PBEsol gives rhodium with successive overlayers of Ni<sub>2</sub>, Co<sub>1</sub>, Re<sub>1</sub>, Au<sub>1</sub> and Ag<sub>1</sub> (strain +0.8%) a strain energy of magnet and cap of 2.33 J/m².